{"compound": "Cu2CoBr4", "space_group": "I-42m", "method": "SevenNet-0 (machine-learned potential)", "polycrystalline shear modulus in the Voigt-Reuss-Hill approximation [GPa]": 7.94, "isotropic Young's modulus in the Voigt–Reuss–Hill (VRH) scheme [GPa]": 21.26, "elastic stiffness constant C11 [GPa]": 26.31, "elastic stiffness constant C12 [GPa]": 17.45, "elastic stiffness constant C13 [GPa]": 20.38, "elastic stiffness constant C33 [GPa]": 31.14}
{"compound": "HfNb3Si2C6", "space_group": "P3m1", "method": "r2SCAN meta-GGA", "lowest zone-center optical phonon frequency (negative if imaginary) [1/cm]": 46.84}
{"compound": "ScCu2Ga", "space_group": "P4/mmm", "method": "HSE12", "calculated Eg [eV]": 0.00}
{"compound": "MgYNiCu", "space_group": "F-43m", "method": "DFT (PBEsol)", "remark": "without LO-TO splitting", "highest-frequency Γ mode without LO–TO splitting [1/cm]": 250}